clean Si(001)-(2×1) under −3.0% biaxial strain, reaction Al (adatom) + Si (top layer) → Al (top layer) + Si (adatom) (an adatom's exchange into the top layer), 2.22 nm² cell by r²SCAN+rVV10 (remark: not checked against measurements) => ΔE_rxn 0.27 eV
NH3-aided reaction of Si(NH2)3-NH2 (SiN cluster model) with liquid water to break the Si-N bond, 3 further explicit waters, etchant at 1 mol/L, associative path by LC-ωPBE-D3(BJ)/SMD//B3LYP-D4 (remark: this method missed its lab check; the change with temperature is unreliable; ωB97M-V's Si-N barriers are far below those from measured etch rates) => log10 of the reaction rate per bond in 1/s from the Eyring equation at 80 °C with 1 M etchant 1.2
amorphous In-Ga-Zn-O (In:Ga:Zn = 1:1:4), O atom (bonded to 1 In and 3 Zn; 3.00 Å from the defect) at an O vacancy (charge 0; the missing O was bonded to 4 Zn; nearest metals Zn at 1.5 Å, Zn at 1.8 Å, Zn at 1.9 Å, Zn at 2.8 Å and Zn at 3.3 Å) by LAK on r²SCAN geometries (remark: such values missed their lab check; a learned potential made the glass) => ¹⁷O C_Q 2.47 MHz
clean Ru(0001), bis(cyclopentadienyl)ruthenium adsorbed on a full inhibitor layer of (dimethylamino)trimethylsilane (bound by SiMe3(NMe2) → SiC5H14N* + ½ H2; 1.9 per nm²), 1.57 nm² cell, gas at 10 Pa by transition-state theory on rev-vdW-DF2//r²SCAN+rVV10 (remark: not checked against measurements; with estimated vibrations) => log10 of the equilibrium fractional coverage by the intact molecule at 250 °C, ignoring reactions -8.6
Cu replacing Si at the Σ11 (113)[1-10] STGB in fluorite-structure CoSi2, substituting for Si 1.6 Å from the boundary plane, one solute atom per 0.94 nm² by DFT-r2SCAN (remark: not checked against measurements) => E_seg vs. substitutional solute in bulk CoSi2 (E_seg < 0: segregation favored) -1.01 eV
a single Mo adatom on Cu(100) under 1.5% of biaxial compression by r²SCAN+rVV10 (remark: this method missed its lab check on metal adatoms) => adsorption energy referenced to the isolated gas-phase atom (negative if bound) -2.679 eV
amorphous In-Ga-Zn-O (In:Ga:Zn = 2:1:2), O atom (bonded to 1 In and 2 Ga; 3.10 Å from the defect) at interstitial H (charge -1; as H on metal; nearest metals Ga at 1.7 Å, In at 1.9 Å, In at 3.0 Å, Ga at 3.0 Å and In at 3.2 Å) by LAK on r²SCAN geometries (remark: such values missed their lab check; a learned potential made the glass; usually not the lowest form at this charge) => ¹⁷O C_Q 4.64 MHz
Si-H oxidation of Si(OH)3-H by H2O2(aq), 3 further explicit waters, etchant at 1 mol/L, multistep oxidation by PBE0-D3(BJ)/SMD//B3LYP-D4 (remark: this method missed its lab check) => ΔG_RC relative to isolated reactants (T = 25 °C) 12.4 kJ/mol, ΔG‡(TS1) vs. separated reactants (Si–O formation + H transfer, 25 °C) 72.0 kJ/mol, Gibbs free energy of the intermediate (adduct) relative to the separated reactants at 25 °C 69.7 kJ/mol, Gibbs energy at 25 °C of the second activated complex (formation of H–O, scission of Si–H and O–O, transfer of hydrogen) taking the separated reactants as zero 104.2 kJ/mol, free energy of the product complex with respect to the isolated reactants at 25 °C -434.7 kJ/mol
amorphous indium-zinc oxide (1:5 In:Zn), Zn atom (neighbours O at 1.84, 1.87 and 1.92 Å; nearest metal Zn at 2.89 Å; 2.66 Å from the defect) at an O vacancy (charge +2; the missing O was bonded to 3 In and 2 Zn; nearest metals In at 2.5 Å, In at 2.5 Å, Zn at 2.5 Å, In at 2.6 Å and Zn at 2.7 Å) by LAK on r²SCAN geometries (remark: such values missed their lab check; a learned potential made the glass) => ⁶⁷Zn quadrupolar coupling constant C_Q 59.7 MHz, quadrupolar asymmetry parameter η_Q 0.30
gas-phase dissociative ionization e⁻ + IMe → C5H7N2⁺ (SMILES [CH2]n1[c-][n+](C)cc1) + H + 2 e⁻, parent molecule: 1,3-dimethylimidazol-2-ylidene by CCSD(T)//ωB97X-D3(BJ) => 0 K thermochemical limit for the reaction 10.74 eV
glassy InGaZnO4, In atom (bonded to 4 O; 2.61 Å from the defect) at interstitial H (charge +1; as a hydroxyl; nearest metals In at 2.4 Å, Zn at 2.5 Å, Zn at 2.6 Å, In at 2.6 Å and Ga at 2.7 Å) by DFT-r2SCAN (remark: not checked against measurements; a learned potential made the glass; without the cell's charged background, about 0.2 eV higher per unit of positive charge; with the core hole its sign may differ) => In 1s binding energy shift in the initial-state approximation, relative to the In mean in the pristine film -0.05 eV, In 1s binding energy shift without final-state effects, relative to the same atom in the absence of the defect 0.10 eV
HCl adsorbed on Co/Si-terminated CoSi(100) by detailed balance with unit sticking on r²SCAN+rVV10//rev-vdW-DF2 (remark: the same calculation in rev-vdW-DF2 missed its lab check on binding energies; the slab's lower magnetic state isn't used) => log10 of the desorption rate constant in s⁻¹ at 200 °C 8.9, log10 of the desorption rate constant in s⁻¹ at 300 °C 9.8, log10 of the desorption rate constant in s⁻¹ at 400 °C 10.4